Computed values

* amorphous In-Ga oxide (In:Ga = 1:5), In atom (bonded to 6 O; 3.82 Å from the defect) at an O vacancy with one H 2.8 Å away (charge -1; as H on metal; the missing O was bonded to 3 Ga; the metals nearest to the vacant site are Ga at 1.5 Å, Ga at 1.7 Å, Ga at 2.2 Å, Ga at 3.2 Å and Ga at 3.3 Å): r2SCAN (remark: such values missed their lab check, which had only other elements; a learned potential made the glass; metals trap two of the electrons, and in HSE06 such forms are almost never as stable as charge +1) ¹¹⁵In quadrupolar coupling constant C_Q 113 MHz, quadrupolar asymmetry parameter η_Q 0.31
* amorphous phase of La2O3, reaction La-O + H2 → La-H + H-O of one molecule with one La-O bond, at one 2.41 Å bond picked as typical, with the attacked La bonded to 7 O, and the leaving O to 3 La at angles of 104° and 122° to the bond: r2SCAN on r2SCAN+rVV10 geometries (remark: the same calculation in r2SCAN+rVV10 missed its lab check on reaction energies; a learned potential made the glass; other bonds change too; the search is unsure in glasses with a metal; the attacked bond doesn't fully break; includes a lasting rearrangement of the glass; the product is barely a minimum) energy change on reaction, starting from the free gas and the gas-free glass (negative when favoured) 1.06 eV
* As DB (neighbors: 2 Ga, 1 Al) near the Al2O3/GaAs(001) interface (As-terminated GaAs), 1.0 Å into the GaAs from interface 2, the lower As-terminated (001) face of GaAs against Al2O3, total charge +1, reaction: among the atoms of As-H, a step that breaks As-H and forms As-H and As-As: r2SCAN (remark: one path at one site in one model; a more direct path may be much lower; only H's modes are counted; not checked against measurements) ZPE(TS) − ZPE(initial state), H isotope -0.064 eV, zero-point energy contribution to the forward reaction barrier for deuterium -0.045 eV, zero-point contribution to the barrier of the back reaction with hydrogen -0.115 eV, zero-point energy correction to the reverse barrier for deuterium -0.082 eV, zero-point energy correction to the reaction energy, with hydrogen 0.051 eV, reaction ZPE change, products minus reactants, with D 0.036 eV
* amorphous In-Ga-Zn oxide (In:Ga:Zn = 1:2:1), O atom (bonded to 1 Ga and 2 Zn; 1.75 Å from the defect) at an O vacancy holding two H (charge +2; as one H on metal and a hydroxyl; the missing O was bonded to 2 Ga and 1 Zn; nearest metals Ga at 1.7 Å, Zn at 2.1 Å, Ga at 2.9 Å, Ga at 3.1 Å and Zn at 3.3 Å): LAK on r2SCAN geometries (remark: such values missed their lab check; a learned potential made the glass; includes a lasting rearrangement of the glass; the sign means little, as η is near 1) C_Q (e²qQ/h) of ¹⁷O -3.39 MHz